We ran harmonic transition-state theory on r2SCAN+rVV10//rev-vdW-DF2 on Mo(CH3)* → Mo* + CH3* on the Mo(110) surface (remark: the same calculation in rev-vdW-DF2 missed its lab check on barriers) and found that its log10 of the forward rate constant in s⁻¹ at 200 °C is 12.1, its log10 of the forward rate constant in s⁻¹ at 300 °C is 12.1, its log10 of the forward rate constant in s⁻¹ at 400 °C is 12.2 and its log10(k_rev/s⁻¹) at 300 °C, per site at unit coverages is 8.0. When amorphous In-Sn-Zn oxide (In:Sn:Zn = 1:1:1) is calculated with r2SCAN meta-GGA (remark: a learned potential made the glass; not checked against measurements), the average coordination number of O is 3.51. When a neutral In atom interacting with a neutral Hf atom in vacuum (lowest electronic state found, relative to the separate atoms) is calculated with scalar-relativistic PBE0 (remark: not checked against measurements; lacks spin-orbit coupling, which matters here), the interaction energy at a separation of 1.1 Å is 169.2 eV, the interaction energy at a separation of 1.2 Å is 111.3 eV, the interaction energy at a separation of 1.3 Å is 74.10 eV, the interaction energy at a separation of 1.4 Å is 49.84 eV, the interaction energy at a separation of 1.5 Å is 33.81 eV and the interaction energy at a separation of 1.6 Å is 22.88 eV. When an H atom (neighbours Ga at 1.55 Å (which has 3 O), Zn at 1.98 Å (4 O); nearest O at 2.41 and 2.62 Å) at an O vacancy holding one H (charge 0; as H on metal; the missing O was bonded to 2 In, 1 Ga and 1 Zn; nearest metals In at 1.7 Å, In at 1.8 Å, Ga at 2.5 Å, Zn at 2.6 Å and Zn at 3.2 Å) in amorphous phase of In-Ga-Zn-O with 2:1:3 cation stoichiometry is calculated with HSE06 on r2SCAN geometries (remark: not checked against measurements; a learned potential made the glass; this form is never the stable one in HSE06), the one-third of the trace of the ¹H hyperfine tensor is 33.9 MHz, the ¹H hyperfine interaction along the principal axis of weakest coupling is 31.3 MHz, the middle eigenvalue of the ¹H hyperfine matrix (ordered by magnitude) is 32.0 MHz and the ¹H hyperfine coupling tensor principal component (largest in magnitude) is 38.3 MHz. We ran r2SCAN meta-GGA on H GB diffusion in fcc Rh (along the Σ3(112)[1-10] STGB) (remark: this method missed its lab check) and found that its energy difference between substitutional H and the most stable state of H there is 1.34 eV and its energy of the H interstitial relative to the lowest-energy H configuration there is 0.00 eV. When C on O's site in a stack of amorphous SiO2 between Ru(0001) electrodes with 1.1 more O per nm² (9.2 Å from the electrode's outer plane at interface 1, in the amorphous SiO2, at a site bonded to 2 Si, 10.5×10¹³ per cm²) is calculated with HSE06 hybrid DFT (remark: one site in one model; includes a false magnetism of the electrode), the equilibrium defect charge state at the electrode's Fermi level is 0.00 e, the change in the electrode's Bader electron count caused by the defect is -0.01, the nearest-neighbour distance of the C atom (C–O) is 1.49 Å and the Bader charge on C is -1.51 e. When the reaction Si-O + HCl → Si-Cl + H-O of one molecule with one Si-O bond in phosphorus-doped oxide (PSG) with 1 P per 8 Si (Si32P4O74 cell) (at one 1.63 Å bond picked for a low transition state, with the attacked Si bonded to 4 O, and the leaving O to 2 Si at an angle of 137° to the bond) is calculated with r2SCAN+rVV10 (remark: the glass is a bond-switching model; the highest of 2 saddles; rough, as the saddle's unstable mode wasn't resolved), the ΔE_ZPE at the TS (vs. free gas + empty glass) is 0.12 eV. When Pca2₁ Hf0.5Zr0.5O2 with 6.25% Ca on cation sites, compensated by vacancies on 3.12% of O sites (stress-free, one quasi-random Hf15Zr15Ca2O62 cell, uniform polarization reversal with the polar and spacer layers swapping roles) is calculated with r2SCAN+rVV10, the mean anion shift relative to the cation sublattice is 0.490 Å and the effective anion charge averaged over the switching path is -1.97 e. We ran DFT (PBEsol) on layered hexagonal Al0.67Sc0.33N alloyed with Ga (16.7% of the cation sublattice), flat layers imposed (clamped to the wurtzite phase's (0001) plane at -1% biaxial strain, one quasi-random Al24Sc16Ga8N48 cell) (remark: the same calculation in HSE06 missed its lab check) and found that its computed energy gap (counting any defect levels) is 1.56 eV. We ran HSE06 hybrid DFT on interstitial H near the a-ZrO2/a-Al2O3 interface (0.6 Å into the amorphous Al2O3 from interface 1, bonded to 1 O at charge +1, bonded to 2 Zr at charge -1) (remark: one site in one model; shallow levels aren't counted) and found that its stable charge state at the a-ZrO2 VBM is 1 e and its equilibrium defect charge in the n-type limit, EF = EC of amorphous ZrO2 is -1 e. We ran transition-state theory on r2SCAN+rVV10 on the reaction GeH2* → GeH* + H* (decomposition of an adsorbed fragment; the group's H moves to a surface Ge atom that is bonded to its site) bridging neighbouring atoms of two dimers in one row (Si and Si) on otherwise clean 2×1 surface of fully strained Si0.5Ge0.5(001) on Si, in-plane strain −2.0% (2.36 nm² cell) (remark: this method missed its lab check on barriers; a state with two lone dangling bonds may have a lower, spin-polarized form; one random arrangement of the alloy) and found that its log10 k (k in s⁻¹) at 400 °C is 7.0, its log10 k (k in s⁻¹) at 600 °C is 8.4, its log10 k (k in s⁻¹) at 800 °C is 9.2 and its log10 k (k in s⁻¹) at 1000 °C is 9.9. When interstitial O2 in a-InGaZnO with In:Ga:Zn = 2:1:2 (at a site beside a void where it rests at charge 0 as a triplet O2 molecule, with O bonded to no metal, and O bonded to no metal) is calculated with HISS (remark: a learned potential made the glass; not checked against measurements, and a related check on crystals missed; one site in one model), the effective electron–electron correlation energy U is 0.55 eV. We ran r2SCAN+rVV10 on the etch step (*O)Si(CH3)3 + H2O(g) → (*O)Si(CH3)2(OH) + CH4(g) (H2O replacing CH3) on α-cristobalite SiO2(101) with 2.4 OSiMe3 and 2.4 OH per nm² (1.63 nm² cell) and found that its length of the newly formed Si-O bond in the product is 1.65 Å. We ran r2SCAN meta-GGA on cubic PtAl2 (platinum dialuminide) [Fm-3m] (fluorite-type structure, in tension along [110], other stresses relaxed) (remark: past the peak, where the crystal may have given way; past the first instability in r2SCAN) and found that its lateral strain ε_lat parallel to [001] at 22.5% axial extension is 13.2 %. We ran ωB97M-V//ωB97X-D3(BJ) on bond cleavage in gaseous CFCl2I⁻ yielding CCl2I⁻ and a neutral F atom (remark: not checked against measurements) and found that its ΔE_diss(0 K) is 3.88 eV. When the reaction Ru(CH2CHCH2)2(cod)* + O* → Ru(cyclo[CCH2CH2CHCHCH2CH2CH])(CH2CHCH2)2* + OH* on Ru(0001) (cod: 1,5-cyclooctadiene) is calculated with harmonic transition-state theory on RPBE//rev-vdW-DF2, the log10 of the site-normalized forward rate constant in s⁻¹ at unit coverages, 200 °C is -5.3, the log10 of the site-normalized forward rate constant in s⁻¹ at unit coverages, 300 °C is -2.1, the log10 of the site-normalized forward rate constant in s⁻¹ at unit coverages, 400 °C is 0.1 and the log10(k_rev/s⁻¹) at 300 °C, per site at unit coverages is -6.1.